r²SCAN+rVV10 predicts that La4ZrP5 in I4 has an absorption of a small sphere in water (400 to 700 nm) of 12 μm²/μm³ and an absorption of a small sphere in water (700 to 1350 nm) of 3.8 μm²/μm³.
r²SCAN predicts that 119Sn Mössbauer spectroscopy of Ba2Zn4Sn3Bi in P-4m2 has a mean isomer shift against CaSnO3 or SnO2 of 2.02 mm/s.